Q: What does RPBE//rev-vdW-DF2 give for ZnCl2 adsorbed on Ru(0001) (remark: the same calculation in rev-vdW-DF2 missed its lab check; some starts fell apart, so it may be short-lived)?
A: The adsorption energy, with more negative values meaning stronger binding is -0.80 eV and the energy of formation from Zn(s), HCl(g) and H2(g) is -1.86 eV.